Simulation summary

AlH(Me-amd) adsorbed on Al-terminated RuAl(100), Me-amd: N,N'-dimethylacetamidinate by r2SCAN+rVV10//rev-vdW-DF2 (remark: the same calculation in rev-vdW-DF2 missed its lab check; some starts fell apart, so it may be short-lived) => formation energy (against Al(s), CH4(g), NH3(g) and H2(g)) 3.04 eV
CH3N on the (10-11) surface of ruthenium by rev-vdW-DF2 (remark: this method missed its lab check) => formation energy (against CH4(g), NH3(g) and H2(g)) -0.32 eV
atomic Al on Al-precovered Mo(321) (5.4 Al/nm²), lateral cell area: 1.11 nm² by rev-vdW-DF2 (remark: this method missed its lab check on clean surfaces) => formation energy (against Al(s)) -0.65 eV, change in adsorption energy from the clean surface (positive if weaker) 0.64 eV
SiC adsorbed on an aluminum-terminated γ-TiAl(110) slab by RPBE//rev-vdW-DF2 (remark: the same calculation in rev-vdW-DF2 missed its lab check) => formation energy (against CH4(g), SiH4(g) and H2(g)) 1.06 eV
N_O in amorphous In-Ga-Zn-O (In:Ga:Zn = 5:1:3), O site originally coordinated by Zn (1.99 Å) and two In (2.05, 2.09 Å), EF at the CBM, referenced to ½N2 and ½O2 by HSE06 (remark: a learned potential made the glass; not checked against measurements, and a related check on crystals missed; a single hole may be bound too weakly; one site in one model) => formation energy (charge 0) 4.53 eV
OSiO on Si-terminated C54-TiSi2(111) by r2SCAN+rVV10//rev-vdW-DF2 (remark: the same calculation in rev-vdW-DF2 missed its lab check) => formation energy (against H2O(g), SiH4(g) and H2(g)) -2.05 eV
one added water molecule (whole or as two hydroxyls) in amorphous In-Zn oxide (In:Zn = 1:1), at a site beside a void where it rests at charge 0 as two hydroxyls, with O bonded to Zn at 1.99 Å, Zn at 2.12 Å, Zn at 2.47 Å, and O bonded to Zn at 2.02 Å, In at 2.22 Å, Zn at 2.36 Å, Fermi level at the conduction band minimum, against water vapour by HISS (remark: a learned potential made the glass; not checked against measurements, and a related check on crystals missed; without dispersion; one site in one model) => formation energy (charge 0) -0.90 eV
interstitial F in amorphous In2O3, at a site where it rests at charge -1 as a fluoride ion, with F bonded to In at 2.22 Å, In at 2.24 Å, Fermi level at the conduction band minimum, against ½F2 by r2SCAN (remark: a learned potential made the glass; not checked against measurements; one site in one model) => formation energy (charge -1) -2.75 eV
NbBr2 adsorbed on the Si-terminated NbSi2(10-12) surface by RPBE//rev-vdW-DF2 (remark: the same calculation in rev-vdW-DF2 missed its lab check; the surface itself rearranges) => formation energy (against Nb(s), HBr(g) and H2(g)) -2.56 eV
Al(CH3)Cp adsorbed on Al/Co-terminated CoAl(110) by RPBE//rev-vdW-DF2 (remark: the same calculation in rev-vdW-DF2 missed its lab check) => formation energy (against Al(s), CH4(g) and H2(g)) 5.77 eV
atomic O adsorbed on Ir(111) precovered with 5.8 CO per nm², 1.03 nm² cell by r2SCAN+rVV10//rev-vdW-DF2 (remark: the same calculation in rev-vdW-DF2 missed its lab check on clean surfaces) => formation energy (against H2O(g) and H2(g)) 0.47 eV, change in adsorption energy from the clean surface (positive if weaker) 0.04 eV
AlH2(N(CH3)3) on the Al-terminated Al3Ti(110) surface by rev-vdW-DF2 (remark: this method missed its lab check) => formation energy (against Al(s), CH4(g), NH3(g) and H2(g)) 1.14 eV
Ir(PF3)4/IrSi(011), Si-terminated, axes b < a < c by rev-vdW-DF2 (remark: this method missed its lab check; some starts fell apart, so it may be short-lived) => formation energy (against Ir(s), HF(g), PH3(g) and H2(g)) -8.68 eV
interstitial H atom in the vicinity of the a-HfO2/a-InGa3Zn2O8 interface, 0.9 Å into the amorphous InGa3Zn2O8 from interface 1, bonded to 1 O at charge +1, bonded to 1 O at charge -1, Fermi level at the VBM of amorphous InGa3Zn2O8, against H2 molecules by r2SCAN (remark: one site in one model; includes a wider rearrangement of the stack; the H stays a proton, with its electrons on the stack's own atoms; not checked against measurements) => formation energy (charge 0) 1.45 eV, formation energy (charge -1) 3.35 eV
self-trapped holes (peroxide, charge state +2) in amorphous In-Ga-O (In:Ga = 3:1), within a few Å of an O site at EV, initially d(O–Ga) = 2.03 Å and d(O–In) = 2.08, 2.08 Å, EF = EC, vs. pristine film by DD-PBE0 (remark: a learned potential made the glass; not checked against measurements, and a related check on crystals missed; one site in one model) => formation energy (charge +2) 2.99 eV
CCCC on the (211) surface of rhodium by rev-vdW-DF2 (remark: this method missed its lab check) => formation energy (against CH4(g) and H2(g)) 5.58 eV